| Crystal | Space group | Theory | Result | measured |
|---|---|---|---|---|
| WMoNi14 | P4/mmm | DFT (r2SCAN) | number of electrons in occupied 5d states per W atom 5.0; occupied W 5d band center relative to the Fermi level -3.96 eV; number of electrons in occupied 4d states per Mo atom 5.4; occupied Mo 4d band center relative to the Fermi level -3.74 eV; number of electrons in occupied 3d states per Ni atom 8.8; occupied Ni 3d band center relative to the Fermi level -2.19 eV | - |
| NaV$_2$Br$_6$ | C2/m, #12 | r2SCAN+U+rVV10 | ħω_p 0.44 eV; rms Fermi velocity ⟨v_F²⟩^(1/2) 0.81 ×10⁵ m/s; bulk resistivity × electron mean free path 225 ×10⁻¹⁶ Ω m²; smallest principal plasma frequency 0.23 eV; largest principal plasma frequency 0.58 eV; electrical resistivity times electron mean free path (ρ·λ) for transport along the best axis 139 ×10⁻¹⁶ Ω m² | - |
| Y$_2$Rh$_5$Ga$_4$ | Fmmm, #69 | DFT (r2SCAN) | σ$_{abs}$/V for a small spherical nanoparticle in water at λ = 400–700 nm 21 μm²/μm³; σ$_{abs}$/V for a small spherical nanoparticle in water at λ = 700–1350 nm 4.3 μm²/μm³ | - |
| ZnCl2 | P42/nmc | r2SCAN+rVV10 | bulk modulus B$_0$ 21 GPa | ZnCl2 (distorted CdI2 type): bulk modulus = 45 GPa (high-pressure phase) |
| InTaOBr2Cl2 | C2 | r2SCAN+rVV10 | hole effective mass along [001] 0.35 m0; hole effective mass along b 4.8 m0; m$_h$* normal to the bc plane 18 m0 | - |
| Zn2Au4CuMg | #166 | DFT (r2SCAN) | number of electrons in occupied 3d states per Cu atom 9.8; occupied Cu 3d band center relative to the Fermi level -2.61 eV; number of electrons in occupied 5d states per Au atom 9.8; occupied Au 5d band center relative to the Fermi level -5.06 eV; number of electrons in occupied 3d states per Zn atom 10; occupied Zn 3d band center relative to the Fermi level -7.82 eV | - |
| PuSrI6 | #15 | r2SCAN+rVV10 | V/N 45.3 Å³/atom | - |
| RhInGa$_2$ | Cmcm, #63 | DFT (r2SCAN) | electric field gradient V$_{zz}$ at Ga -4.79 ×10²¹ V/m²; asymmetry parameter η of the Ga EFG tensor 0.65; magnitude of C$_Q$(Ga) 19.8 MHz; highest NQR transition frequency for Ga 10.6 MHz | - |
| Hf$_3$Rh$_4$Ge$_2$Si$_2$ | Immm, #71 | DFT (r2SCAN) | shortest Rh–Si bond length 2.42 Å; shortest Rh–Ge bond length 2.43 Å; shortest Hf–Si bond length 2.82 Å; shortest Hf–Ge bond length 2.83 Å | - |
| Na$_2$CeNpS$_4$ | P2/m, #10 | DFT (r2SCAN) | electron band mass 1.20 m0 | - |
| GdHPo | P-6m2 | DFT (r2SCAN) | electron DOS mass m$_{de}$ 5.4 m0; conduction band effective density of states N$_c$ at 300 K 3.1e+20 per cm³; energy distance to the next-lowest conduction band with the same spin orientation 0.12 eV; hole effective mass m$_p$* 0.55 m0; density-of-states mass m$_d$* for holes 1.0 m0; effective density of states in the valence band at 300 K 2.5e+19 per cm³ | - |
| MgNi$_2$F$_6$ | P$\bar{3}$1m, #162 | r2SCAN+U | electric field gradient V$_{zz}$ at Mg 0.11 ×10²¹ V/m²; asymmetry parameter η of the Mg EFG tensor 0.00; magnitude of C$_Q$(Mg) 0.527 MHz; highest NQR transition frequency for Mg 0.158 MHz; electric field gradient V$_{zz}$ at Ni 0.177 ×10²¹ V/m²; asymmetry parameter η of the Ni EFG tensor 0.00 | - |
| Ca$_3$BiO$_6$ | R$\bar{3}$, #148 | DFT (r2SCAN) | ⟨q$_{Bader}$⟩(Ca) 1.60 e; ⟨q$_{Bader}$⟩(Bi) 2.59 e; ⟨q$_{Bader}$⟩(O) -1.23 e | - |
| LiUI$_4$ | C2/m, #12 | r2SCAN+rVV10 | formation energy from the elements -1.24 eV per atom | - |
| Rb$_2$Tl$_4$O$_7$ | P$\bar{3}$1m, #162 | DFT (r2SCAN) | basal-plane hole effective mass 2.4 m0; hole effective mass along [001] 5.3 m0 | - |
| Ni2GeSe4 | Pnma | r2SCAN shifted to the HSE06 gap | calculated absorption edge offset above E$_g$ 0.05 eV; absorption threshold for vertical transitions at α = 10 μm⁻¹ 2.03 eV; coefficient of direct absorption for 589 nm light 13 per μm; photovoltaic efficiency limit of a 0.5 μm film from direct optical transitions 25.9 % | - |